Q: What does r2SCAN meta-GGA give for Nb₂IrB₂ (Immm, No. 71)?
A: The mean Bader basin volume (Nb) is 12.4 Å³, the mean Bader basin volume (Ir) is 17.6 Å³ and the mean Bader basin volume (B) is 8.9 Å³.

Q: What does r2SCAN+rVV10 give for CoTeSe (P3m1, No. 156)?
A: The permittivity at 633 nm (ε1) is 3.8 and the permittivity at 633 nm (ε2) is 20.

Q: What does r2SCAN+rVV10 give for BiMnSe₂ (R-3m, No. 166)?
A: The elastic constant (C11) is 84.3 GPa, the elastic constant (C12) is 40.7 GPa, the elastic constant (C13) is 33.5 GPa, the elastic constant (C33) is 187 GPa, the elastic constant (C44) is 4.2 GPa and the elastic constant (C14) is 3.0 GPa.

Q: What does r2SCAN meta-GGA give for Ca3Ni2Zn4 (C2/m)?
A: The width of hyperbolic range is 0.00 eV and the mean interband ε2 from 800 to 2500 nm is 36.

Q: What does r2SCAN+rVV10 give for AuIn₂Te (Pmn2₁, No. 31)?
A: The plasma frequency is 3.48 eV, the rms Fermi velocity is 8.59 ×10⁵ m/s, the resistivity times mean free path is 36.6 ×10⁻¹⁶ Ω m², the lowest plasma frequency is 2.64 eV, the highest plasma frequency is 4.20 eV and the resistivity times mean free path along best axis is 26.7 ×10⁻¹⁶ Ω m².

Task: estimate the r2SCAN meta-GGA result for TaAsO₄ (Pnna, No. 52).
Answer: electron density of states mass 2.0 m_e, effective density of conduction states at 300 K 7e+19 per cm³, distance to the next conduction band 0.00 eV, hole mass 3.8 m_e, hole density of states mass 7.9 m_e and effective density of valence states at 300 K 5.5e+20 per cm³

Task: estimate the r2SCAN+rVV10 result for KTlTeCl₆ (P-31c, No. 163).
Answer: volume 32.6 Å³ per atom

Task: estimate the HSE06 hybrid DFT result for Co₃Rh (P6₃/mmc, No. 194).
Answer: calculated band gap 0.00 eV

Q: What does r2SCAN meta-GGA give for La₂YIr (Pnma, No. 62)?
A: The volume is 30.4 Å³ per atom.

Q: What does r2SCAN meta-GGA give for LaPd₅Ga₇ (Imm2, No. 44)?
A: The volume is 16.8 Å³ per atom.

Q: What does r2SCAN meta-GGA give for La₂MnRh₄Sb₃ (P-4m2, No. 115)?
A: The electrons per atom (filled shells, Rh 4d) is 8.5, the band centre from the Fermi level (filled shells, Rh 4d) is -2.67 eV, the electrons per atom (filled shells, Sb 5s) is 1.5, the band centre from the Fermi level (filled shells, Sb 5s) is -10.32 eV, the electrons per atom (filled shells, Sb 5p) is 3.4 and the band centre from the Fermi level (filled shells, Sb 5p) is -3.84 eV.

Q: What does r2SCAN meta-GGA give for Co2NiPtN (P4/mmm)?
A: The reflectance (450 nm) is 46 %, the reflectance (550 nm) is 56 %, the reflectance (633 nm) is 59 % and the reflectance (650 nm) is 58 %.

Task: estimate the r2SCAN+rVV10 result for Rb₂GeP₂ (Ibam, No. 72).
Answer: nearest neighbours (Ge–P) 2.36 Å and nearest neighbours (Rb–P) 3.47 Å

Q: What does r2SCAN meta-GGA give for the 193Ir Mössbauer effect in CaIrZnSi₂ (I-4m2, No. 119)?
A: The isomer shift against Ir metal (Ir) is 0.16 mm/s.

Task: estimate the r2SCAN meta-GGA result for Gd2MgO2Se2 (P42/nmc).
Answer: hole mass (in the ab plane) 0.63 m_e

Task: estimate the r2SCAN meta-GGA result for Sc₂Fe₂C₃ (C2/m, No. 12).
Answer: elastic constant (C11) 274 GPa, elastic constant (C12) 107 GPa, elastic constant (C13) 75.2 GPa, elastic constant (C22) 283 GPa, elastic constant (C23) 42.1 GPa and elastic constant (C33) 338 GPa

Task: estimate the r2SCAN meta-GGA result for KGe₃SbO₉ (P-6c2, No. 188).
Answer: mean Bader charge (K) 0.91 e, mean Bader charge (Ge) 2.52 e, mean Bader charge (Sb) 3.20 e and mean Bader charge (O) -1.30 e

Q: What does r2SCAN+rVV10 give for SnSbP (Cm, No. 8)?
A: The electrons per atom (filled shells, Sn 5s) is 1.6, the band centre from the Fermi level (filled shells, Sn 5s) is -6.97 eV, the electrons per atom (filled shells, Sn 5p) is 2.3, the band centre from the Fermi level (filled shells, Sn 5p) is -3.68 eV, the electrons per atom (filled shells, Sb 5s) is 1.7 and the band centre from the Fermi level (filled shells, Sb 5s) is -9.33 eV.

Task: estimate the r2SCAN meta-GGA result for Cu₁₀Ge₃ (P6₃/m, No. 176).
Answer: permittivity at 633 nm (ε1) -15 and permittivity at 633 nm (ε2) 24

Q: What does r2SCAN meta-GGA give for RhOF (P2₁, No. 4)?
A: The formation energy is -1.21 eV per atom.

Task: estimate the r2SCAN+rVV10 result for C₁₃H₁₈O₂S₅ (C2/c, No. 15).
Answer: nearest neighbours (C–H) 1.09 Å, nearest neighbours (C–O) 1.21 Å, nearest neighbours (C–C) 1.37 Å and nearest neighbours (C–S) 1.65 Å

Task: estimate the r2SCAN meta-GGA result for La₄Rh₂Pd₅ (P2/m, No. 10).
Answer: field gradient Vzz (Rh) 11.1 ×10²¹ V/m² and field gradient's asymmetry (Rh) 0.53

Q: What does r2SCAN meta-GGA give for Sc₂CrRh₉ (P4/mmm, No. 123)?
A: The calculated band gap is 0.00 eV.

Task: estimate the r2SCAN meta-GGA result for La2Pd3Zn4Al (P-4m2).
Answer: permittivity at 633 nm (ε1) -8.9 and permittivity at 633 nm (ε2) 12

Task: estimate the r2SCAN meta-GGA result for Ba₃MgIn (Cmcm, No. 63).
Answer: reflectance (450 nm) 51 %, reflectance (550 nm) 61 %, reflectance (633 nm) 51 % and reflectance (650 nm) 52 %

Task: estimate the r2SCAN+rVV10 result for Pb₂YPaS₆ (R3, No. 146).
Answer: nearest neighbours (Pa–S) 2.63 Å, nearest neighbours (Y–S) 2.70 Å and nearest neighbours (Pb–S) 2.95 Å

Q: What does HSE06 hybrid DFT give for Li₂PbMnBr₆ (R3, No. 146)?
A: The calculated least direct gap is 4.38 eV and the calculated band gap with spin-orbit coupling is 3.58 eV.

Q: What does r2SCAN shifted to the HSE06 gap give for K₂S₂O₈ (P-1, No. 2)?
A: The refractive index at long wavelengths is 1.54, the electronic permittivity is 2.37, the refractive index at 589 nm is 1.55, the birefringence at long wavelengths is 0.105, the birefringence at 589 nm is 0.112 and the Abbe number is 73.
In the lab, it shows a refractive index of 1.4669 (triclinic).

Task: estimate the r2SCAN+rVV10 result for TiTa₂Se₂S₄ (P3m1, No. 156).
Answer: nearest neighbours (Ta–S) 2.48 Å and nearest neighbours (Ti–Se) 2.54 Å

Q: What does r2SCAN meta-GGA give for Ag2HgGeSeS3 (Cm)?
A: The elastic constant (C44) is 21.8 GPa, the elastic constant (C55) is 18.0 GPa, the elastic constant (C66) is 9.0 GPa, the elastic constant (C15) is 0.6 GPa, the elastic constant (C25) is 2.2 GPa and the elastic constant (C35) is 1.5 GPa.

Task: estimate the r2SCAN meta-GGA result for Sc₄CS (C2/m, No. 12).
Answer: mean Bader basin volume (Sc) 17.3 Å³, mean Bader basin volume (C) 19.9 Å³ and mean Bader basin volume (S) 25.1 Å³

Task: estimate the r2SCAN+rVV10 result for GeVTe₆ (C2/m, No. 12).
Answer: sizes of spin moments (with spin-orbit coupling, V) 1.42 μB